An ordered monolayer of the carboxylic acid C12H24O2 (R-COOH → RCOO* + ½ H2, R = undecyl) on Co(0001) (clean surface) (coverage 4.76 molecules nm⁻², 1 per surface cell) was studied in BEEF-vdW on rev-vdW-DF2 geometries (remark: not checked against measurements; uncertain by about 0.2 μB), where its FM slab spin moment difference, coated minus uncoated equals 0.0 μB per molecule.